First-principles data

Calculations on the gas-phase reaction BF3 + NH3 → BF2(NH2) + HF with ωB97M-V//PBE0-D3(BJ) (remark: not checked against measurements; the barrier from the reactants' complex may be much higher) yield an activation enthalpy at 298 K (one step, from separated reactants) of 58.0 kJ/mol, a Gibbs energy of activation at 298 K and 1 bar (one step, from separated reactants) of 101 kJ/mol, a Gibbs energy of activation at 500 K and 1 bar (one step, from separated reactants) of 131 kJ/mol and a Gibbs energy of activation at 700 K and 1 bar (one step, from separated reactants) of 160 kJ/mol.
With ωB97M-V//PBE0-D3(BJ), we obtain for the gas-phase reaction Rh(iPr-amd)(cod) + NH3 → Rh(NH2)(cod) + HiPr-amd (cod: 1,5-cyclooctadiene, iPr-amd: N,N'-diisopropylacetamidinato) (remark: not checked against measurements; the saddle lies below the separated products; the barrier from the reactants' complex may be much higher) an activation enthalpy at 298 K (one step, from separated reactants) of 10.9 kJ/mol, a Gibbs energy of activation at 298 K and 1 bar (one step, from separated reactants) of 61 kJ/mol, a Gibbs energy of activation at 500 K and 1 bar (one step, from separated reactants) of 95 kJ/mol and a Gibbs energy of activation at 700 K and 1 bar (one step, from separated reactants) of 128 kJ/mol.
With r2SCAN-D4//ωB97X-D3(BJ), we obtain for the homogeneous gas-phase protolytic reaction between NbCl$_{5}$ and HI producing NbCl$_{4}$I and HCl (remark: the same calculation in ωB97M-V missed its lab check on activation energies) an activation enthalpy at 298 K (from separated reactants, singlet path) of 17.3 kJ/mol.
With CCSD(T)//PBE0-D3(BJ), we obtain for the gas-phase reaction GeCl3(OEt) → GeHCl3 + MeCHO (remark: not checked against measurements) an activation enthalpy at 298 K (one step) of 286.7 kJ/mol.
With PBE0-D3(BJ), we obtain for the gas-phase reaction Hf(tBu)(NMe2)3 → HfH(NMe2)3 + Me2C=CH2 (remark: not checked against measurements) an activation enthalpy at 298 K (one step) of 138.7 kJ/mol and an activation entropy at 298 K and 1 bar (one step) of -5 J/(mol K).
With r2SCAN-D4//PBE0-D3(BJ), we obtain for the gas-phase reaction Co(acac)(CO)2 + H2 → CoH(CO)2 + Hacac (acac: acetylacetonato) (remark: not checked against measurements; the saddle lies below the separated products; a ground state's spin is unsure; oxidative addition wasn't searched) an activation enthalpy at 298 K (one step, from separated reactants) of 88.2 kJ/mol.
Calculations on the gas-phase reaction Sn(NEt2)2 → Sn(NHEt)(NEt2) + C2H4 with PBE0-D3(BJ) (remark: not checked against measurements) yield an activation enthalpy at 298 K (one step) of 245.4 kJ/mol and an activation entropy at 298 K and 1 bar (one step) of -2 J/(mol K).
With CCSD(T)//PBE0-D3(BJ), we obtain for the gas-phase reaction Si(NMe2)3(OtBu) → Si(NMe2)3(OH) + Me2C=CH2 (remark: not checked against measurements) an activation enthalpy at 298 K (one step) of 246.3 kJ/mol.
With CCSD(T)//PBE0-D3(BJ), we obtain for the gas-phase reaction Ga(NMe2)3 + H2O → Ga(NMe2)2(OH) + HNMe2 (remark: not checked against measurements; the reactants first form a complex; the barrier from the reactants' complex may be much higher) an activation enthalpy at 298 K (one step, from separated reactants) of -16.4 kJ/mol.
Calculations on the exchange reaction WO$_{2}$Cl$_{2}$(g) + SiH$_{3}$N(CH$_{3}$)$_{2}$(g) → WO$_{2}$(N(CH$_{3}$)$_{2}$)Cl(g) + SiH$_{3}$Cl(g) with PW6B95-D3(BJ)//ωB97X-D3(BJ) (remark: not checked against measurements) yield an activation enthalpy at 298 K (from separated reactants, singlet path) of 8.3 kJ/mol.
With CCSD(T)//ωB97X-D3(BJ), we obtain for the bimolecular gas-phase abstraction step H + ScBr$_{3}$ → ScBr$_{2}$ + HBr (remark: the same calculation in ωB97M-V missed its lab check on activation energies; the saddle lies below the separated products; its basis overbinds saddles with such heavy atoms, so the barrier is probably too low) an activation enthalpy at 298 K (from separated reactants, doublet path) of 14.2 kJ/mol.
With r2SCAN-D4//PBE0-D3(BJ), we obtain for the gas-phase reaction BiH2(iBu) → BiH3 + Me2C=CH2 (remark: not checked against measurements; a lower saddle may have been missed) an activation enthalpy at 298 K (one step) of 190.2 kJ/mol.
With rev-vdW-DF2//PBE0-D3(BJ), we obtain for the gas-phase reaction CH3NHCN → CH2NCN + H2 (remark: the same calculation in ωB97M-V missed its lab check on main-group barriers) an activation enthalpy at 298 K (one step) of 359.5 kJ/mol.
With PBE0-D3(BJ)//ωB97M-V, we obtain for the gas-phase reaction AlBr3 + H2S → AlBr2(SH) + HBr (remark: not checked against measurements; the saddle lies below the separated products; the barrier from the reactants' complex may be much higher) an activation enthalpy at 298 K (one step, from separated reactants) of -2.2 kJ/mol.
With ωB97M(2)//PBE0-D3(BJ), we obtain for the gas-phase reaction InH2(NiPr2) → InH2(NHiPr) + propene (remark: not checked against measurements) an activation enthalpy at 298 K (one step) of 267.1 kJ/mol.
With r2SCAN-D4//ωB97X-D3(BJ), we obtain for the gas-phase abstraction Ru(dmbd)(CO)3 + NH2 → Ru(CH3C(CH2)C(CH2)CH2)(CO)3 + NH3 (dmbd: 2,3-dimethylbutadiene) (remark: the same calculation in ωB97M-V missed its lab check on activation energies) an activation enthalpy at 298 K (from separated reactants, doublet path) of 2.2 kJ/mol.
With ωB97M-V//PBE0-D3(BJ), we obtain for the gas-phase reaction ZrCp(NMe2)3 + H2O → Zr(NMe2)3(OH) + CpH (remark: not checked against measurements; the barrier from the reactants' complex may be much higher) an activation enthalpy at 298 K (one step, from separated reactants) of 77.9 kJ/mol, a Gibbs energy of activation at 298 K and 1 bar (one step, from separated reactants) of 123 kJ/mol, a Gibbs energy of activation at 500 K and 1 bar (one step, from separated reactants) of 154 kJ/mol and a Gibbs energy of activation at 700 K and 1 bar (one step, from separated reactants) of 185 kJ/mol.
Calculations on the gas-phase abstraction Pt(acac)2 + H → Pt(CH3C(O)CHC(CH2)O)(acac) + H2 (acac: acetylacetonate) with r2SCAN-D4//ωB97X-D3(BJ) (remark: the same calculation in ωB97M-V missed its lab check on activation energies) yield an activation enthalpy at 298 K (from separated reactants, doublet path) of -3.6 kJ/mol.
With ωB97M-V//PBE0-D3(BJ), we obtain for the gas-phase reaction Si(OMe)3(OiPr) → Si(OH)(OMe)3 + propene (remark: not checked against measurements) an activation enthalpy at 298 K (one step) of 246.6 kJ/mol, a Gibbs energy of activation at 298 K and 1 bar (one step) of 245 kJ/mol, a Gibbs energy of activation at 500 K and 1 bar (one step) of 244 kJ/mol and a Gibbs energy of activation at 700 K and 1 bar (one step) of 243 kJ/mol.
Calculations on the gas-phase reaction GaCl2(NHtBu) → GaCl2(NH2) + Me2C=CH2 with r2SCAN-D4//PBE0-D3(BJ) (remark: not checked against measurements) yield an activation enthalpy at 298 K (one step) of 257.5 kJ/mol.
Calculations on the gas-phase oxidative addition Ir(acac)(cod) + HI → IrH(acac)(cod)I (acac: acetylacetonate, cod: 1,5-cyclooctadiene) with r2SCAN-D4//ωB97X-D3(BJ) (remark: the same calculation in ωB97M-V missed its lab check on activation energies) yield an activation enthalpy at 298 K (from separated reactants, singlet path) of -37.9 kJ/mol.
With PBE0-D3(BJ)//ωB97X-D3(BJ), we obtain for the homogeneous gas-phase protolytic reaction between TaF$_{5}$ and N$_{2}$H$_{4}$ producing Ta(NH$_{2}$NH)F$_{4}$ and HF (remark: the same calculation in ωB97M-V missed its lab check on activation energies; the saddle lies below the separated products) an activation enthalpy at 298 K (from separated reactants, singlet path) of 8.8 kJ/mol.
With r2SCAN-D4//PBE0-D3(BJ), we obtain for the gas-phase reaction cyclo[CH2CHCHCH2CHCHCHCH] → cyclo[CHCHCHCHCHCHCHCH] + H2 (remark: the same calculation in ωB97M-V missed its lab check on main-group barriers) an activation enthalpy at 298 K (one step) of 261.7 kJ/mol.
Calculations on the gas-phase reaction Be(OEt)2 → Be(OH)(OEt) + C2H4 with CCSD(T)//PBE0-D3(BJ) (remark: not checked against measurements) yield an activation enthalpy at 298 K (one step) of 272.5 kJ/mol.